{"compound": "ZrSiO4", "space_group": "I41/amd", "system": "Y on Zr's site next to interstitial H, charge -1, spin 1/2, about C1 symmetry, nucleus: O with 1 Si at 1.61 Å and 2 Zr at 2.20 to 2.22 Å, 2.22 Å from the atom with the most spin", "method": "HSE06", "remark": "this charge is never the stable one", "spin-up minus spin-down p occupation in the atom's PAW sphere [electrons]": 0.001}
{"compound": "shorted capacitor of wurtzite Al0.67Sc0.33N (0001) on Pt(111) and under Nb-ended NbN(111)", "system": "8 cation planes thick, ordered alloy with zigzag chains of the rarer cation, fcc Pt and rock-salt NbN strained to fit the film, abrupt single-domain model, polarized toward the top interface, planes counted from the interface that the polarization points away from", "method": "r2SCAN+rVV10", "remark": "not checked against measurements; the top electrode is strained by up to 5.0%", "Fermi-level density of states of cation layer 1 [per eV per cation]": 0.021, "Fermi-level density of states of cation layer 2 [per eV per cation]": 0.0049, "Fermi-level density of states of cation layer 3 [per eV per cation]": 0.00046, "Fermi-level density of states of cation layer 4 [per eV per cation]": 0.00015, "Fermi-level density of states of cation layer 5 [per eV per cation]": 0.00016, "Fermi-level density of states of cation layer 6 [per eV per cation]": 0.0013}
{"compound": "monoclinic gallia", "system": "O-site vacancy neighboring Ti replacing Ga (VO–TiGa), mean bond lengths 2.00 Å to the 6 O neighbours of the Ga site and 2.01 Å to the 4 Ga neighbours of the O site, net magnetization 0 μB at charge +3 and 1 μB at charge +2", "method": "HISS", "remark": "one charge is never the lowest (negative U); the pair isn't bound at some charges; such values missed their lab check", "energy released on relaxing charge state +3 from the equilibrium geometry of charge state +2 to its own [eV]": 1.18, "Huang–Rhys factor in charge state +3, starting from the geometry of charge state +2": 21, "effective phonon energy at charge +3, +3/+2 configuration coordinate [meV]": 52, "energy released on relaxing charge state +2 from the equilibrium geometry of charge state +3 to its own [eV]": 1.23, "Huang–Rhys factor in charge state +2, starting from the geometry of charge state +3": 22, "effective phonon energy at charge +2, +3/+2 configuration coordinate [meV]": 50}
{"compound": "F-43m AlAs with [S_As] = 1.4×10²¹ cm⁻³ (6.25% of As sites)", "system": "periodic dopants in charge state q = 0, undoped lattice parameters from r2SCAN, w/o SOC", "method": "HSE06 on r2SCAN geometries", "remark": "not checked against measurements", "Fermi energy measured from the bottom of the conduction band in the dopant-free host with as many added electrons and a uniform neutralizing background [eV]": 0.514}